{"formula": "Pr5Eu", "sg": "#65", "case": "(131) facet", "xc": "r²SCAN", "electron work function [eV]": 3.2}
{"formula": "ZrTa2B4", "sg": "#71", "case": "(001) facet", "xc": "r²SCAN", "electron work function [eV]": 4.0}
{"formula": "TiPt12In3", "sg": "#123", "case": "(114) facet", "xc": "r²SCAN", "electron work function [eV]": 5.0}
{"formula": "CrB-type HfPt", "case": "(110) facet", "xc": "r²SCAN", "electron work function [eV]": 4.4}